Simulation summary

crystal; system; method; remark; mean radius R1 of the first coordination shell of Ru [Å]; shortest Ru nearest-neighbor distance [Å]; length of the longest bond between ruthenium and its nearest neighbours [Å]; displacement Δr of Ru relative to the host lattice site [Å]; average bond length of the replaced host atom before doping [Å]; average linear lattice expansion if the cell were free to relax [%]
2H-stacked WS2 (P63/mmc) in which ruthenium substitutes for 4.17% of the tungsten atoms (impurity density 7.7×10²⁰ cm⁻³); bulk layered crystal, periodic array of neutral dopants, at the undoped r2SCAN+rVV10 lattice, site symmetry mm2; r²SCAN+rVV10; "not checked against measurements; another form is close in energy, and other methods may prefer it"; 2.378; 2.317; 2.409; 0.27; 2.409; 0.022